First-principles data

Crystal  Symmetry  Case  experiment  Theory  Result
triclinic As$_{7}$AuIn$_{8}$S$_{32}$  P1  -  -  r²SCAN+rVV10  density 3.65 g/cm³; energy above competing phases 148 meV/atom; cohesive energy 3.26 eV/atom
CuAu-type In$_{0.5}$Ga$_{0.5}$As  -  -  -  DFT (r2SCAN)  density 5.44 g/cm³; energy above competing phases 24 meV/atom; cohesive energy 3.13 eV/atom
cubic Rh$_{3}$Sn$_{7}$  Im$\bar{3}$m  -  -  DFT (r2SCAN)  density 9.04 g/cm³; energy above competing phases 26 meV/atom; cohesive energy 4.21 eV/atom; states at Fermi level 0.38 per eV per atom
tetragonal ordered BeSn$_{0.5}$Si$_{0.5}$P$_{2}$  I$\bar{4}$  -  -  DFT (r2SCAN)  density 3.29 g/cm³; energy above competing phases 18 meV/atom; cohesive energy 3.99 eV/atom
monoclinic In$_{24}$MoO$_{72}$Si$_{23}$  C2  -  -  DFT (r2SCAN)  density 4.78 g/cm³; energy above competing phases 91 meV/atom; cohesive energy 5.46 eV/atom
tetragonal BeNa$_{2}$S$_{4}$Sn  I$\bar{4}$  -  -  DFT (r2SCAN)  density 2.79 g/cm³; energy above competing phases 41 meV/atom; cohesive energy 3.66 eV/atom
chalcopyrite CdSb$_{2}$Si  -  -  -  r²SCAN+rVV10  density 5.33 g/cm³; energy above competing phases 79 meV/atom; cohesive energy 2.90 eV/atom
CrZrTe4  P2/m  -  -  rev-vdW-DF2  density 6.53 g/cm³; energy above competing phases 38 meV/atom; states at Fermi level 0.44 per eV per atom
wurtzite CdTe  P63mc  -  density = 5.9 g/cm³ (wurtzite, 300 K); CdTe (β, F-43m): cohesive energy = 2.08 eV per atom (298 K)  r²SCAN+rVV10  density 5.75 g/cm³; energy above competing phases -285 meV/atom; cohesive energy 2.43 eV/atom
Zr4Pd2N  Fd-3m  no spin  -  DFT (r2SCAN)  density 8.08 g/cm³; cohesive energy 6.12 eV/atom; states at Fermi level 0.644 per eV per atom
tetragonal Al$_{4}$Ge$_{2}$La$_{2}$Pd  I4/mmm  -  -  DFT (r2SCAN)  density 5.59 g/cm³; energy above competing phases 36 meV/atom; cohesive energy 4.52 eV/atom; states at Fermi level 0.46 per eV per atom
ScMo  Pmma  -  -  DFT (r2SCAN)  density 6.28 g/cm³; energy above competing phases 262 meV/atom; cohesive energy 4.57 eV/atom; states at Fermi level 0.88 per eV per atom
zinc-blende yttrium nitride  -  -  YN (Fm-3m): density = 5.89 g/cm³ (X-ray density), cohesive energy = 1197 kJ/mol (heats of formation)  DFT (r2SCAN)  density 4.67 g/cm³; energy above competing phases 295 meV/atom; cohesive energy 6.12 eV/atom
orthorhombic zirconium pentatelluride (ZrTe$_{5}$)  Cmcm  -  density = 6.079 g/cm³ (298 K, pycnometry)  DFT (r2SCAN)  density 5.64 g/cm³; energy above competing phases -36 meV/atom; cohesive energy 3.42 eV/atom; states at Fermi level 0.02 per eV per atom
Sm₂MgPdO₆  P2₁/c  -  -  DFT (r2SCAN)  density 7.42 g/cm³; energy above competing phases -32 meV/atom
rhombohedral HoKO$_{2}$  R$\bar{3}$m  -  density = 6.15 g/cm³ (α-NaFeO2 type, X-ray density)  r²SCAN+rVV10  density 6.29 g/cm³; energy above competing phases -164 meV/atom
orthorhombic MnNi$_{5}$  Cmmm  -  -  DFT (r2SCAN)  density 8.80 g/cm³; energy above competing phases 7 meV/atom; cohesive energy 4.54 eV/atom; states at Fermi level 0.63 per eV per atom
monoclinic BiCd$_{2}$O$_{6}$Sb  P2$_{1}$  -  -  DFT (r2SCAN)  density 8.12 g/cm³; energy above competing phases 3 meV/atom; cohesive energy 3.82 eV/atom
thortveitite-type scandium disilicate  -  -  density = 3.39 g/cm³  DFT (r2SCAN)  density 3.39 g/cm³; energy above competing phases -31 meV/atom; cohesive energy 6.83 eV/atom
monoclinic magnesium aluminate (MgAl$_{2}$O$_{4}$)  P2$_{1}$/c  -  MgAl2O4 (Fd-3m): cohesive energy = 6.101 eV per atom; MgAl2O4 (spinel, Fd-3m): density = 3.57 g/cm³ (polycrystal, Raytran spinel)  DFT (r2SCAN)  density 2.89 g/cm³; energy above competing phases 129 meV/atom; cohesive energy 6.02 eV/atom
magnesium oxide (MgO)  -  -  density = 3.5 g/cm³ (theoretical density), cohesive energy = 1000 kJ/mol, or 5.182 eV per atom (enthalpy of atomization)  DFT (r2SCAN)  density 3.63 g/cm³; cohesive energy 5.26 eV/atom
DyFe₆Ge₆  Cmcm  -  -  DFT (r2SCAN)  density 8.38 g/cm³; energy above competing phases -2 meV/atom; states at Fermi level 0.35 per eV per atom
orthorhombic Mg$_{2}$O$_{3}$Zn  Cmc2$_{1}$  -  -  r²SCAN+rVV10  density 3.82 g/cm³; energy above competing phases 86 meV/atom; cohesive energy 4.80 eV/atom
tetragonal Ag$_{16}$Al$_{8}$Ga$_{7}$S$_{32}$Sc  I$\bar{4}$  -  -  r²SCANh  density 4.22 g/cm³; energy above competing phases 12 meV/atom